Calculated properties

## Cr<sub>2</sub>HfSiC<sub>4</sub> (P3m1, #156)
PBEsol+DMFT results
calculated energy gap: 0.00 eV

## SnCu<sub>2</sub>Br<sub>6</sub> (R-3, #148)
DFT-LDA results
remark: without LO-TO splitting
highest optical phonon frequency at Γ: 228 cm^-1